Computed values

HgZn2S3 (space group P3m1, No. 156)
functional: PBEsol
bulk modulus B: 70 GPa

Mg3La4Co2 (space group P2/m, No. 10)
functional: PBEsol
bulk modulus B: 39 GPa